First-principles data

MgZnO2 (space group P3m1), +3% biaxial strain in the (0001) plane, other dimensions held / rigid-ion Morse (force field) / E_strain 19.41 meV/atom / mean in-plane stress σ∥ (positive = tensile) 8.135 GPa
orthorhombic tridymite (silicon dioxide) (space group C2221, No. 20), +1.5% uniaxial strain along [100], other dimensions held / PBE+D3(BJ) / E_strain 0.382 meV/atom / tension-positive uniaxial stress 0.963 GPa
zirconium diselenide (space group P-3m1, No. 164), -4.5% uniaxial strain along [11-20], other dimensions held / PBE+D3(BJ) / E_strain 18.10 meV/atom / tension-positive uniaxial stress -5.295 GPa
ordered PbZr0.5Ti0.5O3 (space group Pmm2, No. 25), +3.6% biaxial strain in the (001) plane, other dimensions held / DFT (PBE) / E_strain 27.78 meV/atom / mean in-plane stress σ∥ (positive = tensile) 7.981 GPa
InAlN2 (space group P3m1), +1% biaxial strain in the (10-10) plane / DFT-LDA / E_strain 2.502 meV/atom / mean in-plane stress σ∥ (positive = tensile) 3.120 GPa
Cu2GaScO4 (space group P-3m1), +5.4% shear strain between [11-20] and [0001] / PET-OMAD-S (machine-learned potential) / E_strain 2.031 meV/atom / shear stress component 1.138 GPa
LaYO3 (space group P3m1), +3% biaxial strain in the (0001) plane / DFT (PBEsol) / E_strain 19.42 meV/atom / mean in-plane stress σ∥ (positive = tensile) 6.921 GPa
ordered Sr0.5Ca0.5O (space group R-3m, No. 166), -1.2% uniaxial strain along [0001] / rigid-ion Morse (force field) / E_strain 0.711 meV/atom / tension-positive uniaxial stress -1.195 GPa
Sc2GaN3 (space group P-3m1, No. 164), -1.2% biaxial strain in the (0001) plane / r2SCAN meta-GGA / E_strain 5.162 meV/atom / mean in-plane stress σ∥ (positive = tensile) -6.587 GPa
Ag6AlSb (space group Pmm2, No. 25), +2% uniaxial strain along [010] / PET-OMAD-S (machine-learned potential) / E_strain 1.012 meV/atom / tension-positive uniaxial stress 0.822 GPa
Pb5SeTe4 (space group R-3m), -4.5% uniaxial strain along [11-20] / GFN1-xTB (tight binding) / E_strain 10.12 meV/atom / tension-positive uniaxial stress -2.305 GPa
monoclinic lithium metaborate, -1.5% uniaxial strain along [001] / CHGNet 0.3.0 (machine-learned potential) (remark: doubtful: it relaxed to a cell whose proportions differ from the given one's by over 8%) / E_strain 0.142 meV/atom / tension-positive uniaxial stress -0.336 GPa